First-principles data

| crystal | space group | system | theory | remark | result |
|---|---|---|---|---|---|
| CdZn3Te4 | #156 | +2.4% biaxial strain in the (0001) plane | r2SCAN | - | directionally averaged hole effective mass (harmonic mean) 0.269 m₀ |
| Pt4GeSi3 | #6 | -1.2% biaxial strain in the (100) plane | PW91+SOC | - | electronic DOS in a window of about ±0.2 eV centered on the Fermi energy 0.255 states/eV per atom |
| GeSi9 | #160 | -3% biaxial strain in the (0001) plane | GFN1-xTB (tight binding) | - | mean atomic volume 21.3 Å^3/atom |
| Hf2Ta3C5 | #166 | - | r2SCAN | doubtful: it includes the strain energy of another functional's geometry | E_f -0.94 eV atom⁻¹ |
| Li3SbTe3S | R3m | - | PBEsol+SOC | doubtful: the gap is so narrow that the bands may be inverted | electron effective mass m* 0.36 m₀ |
| InGaPAs | #25 | - | LDA | - | mean atomic volume 23.4 Å^3/atom |
| cotunnite (PbCl2) | #62 | -0.8% uniaxial strain along [100] | PBEsol | - | longest Cl–neighbour distance in the first coordination sphere 3.058 Å; mean strain normal to the load axis 0.235 % |
| WMoSe3Te | #156 | +0.8% biaxial strain in the (0001) plane | rev-vdW-DF2 | - | theoretical Eg 0.57 eV |
| ScIn3O6 | #164 | -0.8% uniaxial strain along [11-20] | PBE | - | mean atomic volume 13.6 Å^3/atom |
| Ni3Cu3Sn2 | R-3m | at 10 GPa | PBEsol | - | electronic DOS in a window of about ±0.2 eV centered on the Fermi energy 0.389 states/eV per atom |
| NaGaSeTe | #186 | - | r²SCAN+D3(BJ) | - | density 4.402 g/cm³; mean distance to the closest neighbouring atom 2.739 Å; a-axis lattice constant 3.695 Å; lattice parameter c 19.09 Å; Na-site bond length averaged over the 4 nearest neighbours 3.062 Å |
| MgFBr | P63/mmc | -1.2% uniaxial strain along [1-100] | CHGNet 0.3.0 (machine-learned potential) | - | strain energy Es 0.071 meV/atom; longitudinal stress in uniaxial tension (+) or compression (−) -0.095 GPa |
| Sc2In2Al3N7 | #160 | -3% biaxial strain in the (0001) plane | CHGNet 0.3.0 (machine-learned potential) | - | strain energy Es 21.67 meV/atom; mean in-plane stress σ∥ (positive = tensile) -11.18 GPa |
| BaNbPO2 | #123 | - | MACE-MPA-0 (machine-learned potential) | - | Hill-averaged shear modulus GH 49.70 GPa; Hill-averaged Young's modulus 129.9 GPa; elastic constant C11 181.2 GPa; elastic constant C12 137.3 GPa; elastic constant C13 33.65 GPa; elastic constant C33 242.6 GPa |
| Pt3PdGe2Si2 | Pm | -0.8% uniaxial strain along [100] | r²SCAN+rVV10 | - | electronic DOS in a window of about ±0.2 eV centered on the Fermi energy 0.234 states/eV per atom |
| Ge13C3 | #8 | - | PBEsol | - | mean atomic volume 18.3 Å^3/atom |
| L12 PdCu3 | #221 | -1% biaxial strain in the (001) plane | MEAM (force field) | - | softest optical mode frequency at q = 0 (negative if unstable) 121.9 cm⁻¹ |
| GeSi2O6 | #21 | +0.8% biaxial strain in the (001) plane | PET-MAD-S 1.6 (machine-learned potential) | - | mean atomic volume 14.6 Å^3/atom |
| FeSe | - | sheet | PET-OMAD-S (machine-learned potential) | without LO-TO splitting | highest-frequency Γ mode without LO–TO splitting 342 cm⁻¹ |
| TaCrN2 | Imm2 | - | PBEsol | - | E_f -1.00 eV atom⁻¹ |
| MoS2 | - | sheet, +3% biaxial strain in its plane | LDA | - | electron affinity (EA) 4.81 eV |
| CuWO3 | #221 | - | PBEsol | - | density 8.525 g/cm³; mean distance to the closest neighbouring atom 2.090 Å; a-axis lattice constant 3.861 Å; Cu-site bond length averaged over the 12 nearest neighbours 2.730 Å |
| TiNiSi2 | #123 | -1% biaxial strain in the (001) plane | PBE | - | electronic DOS in a window of about ±0.2 eV centered on the Fermi energy 0.495 states/eV per atom; average electron speed at the Fermi level 4.173 10⁵ m/s; strain energy Es 2.339 meV/atom; mean in-plane stress σ∥ (positive = tensile) -2.792 GPa |
| TiZrO4 | Pc | - | r2SCAN | doubtful | directionally averaged hole effective mass (harmonic mean) 2.843 m₀ |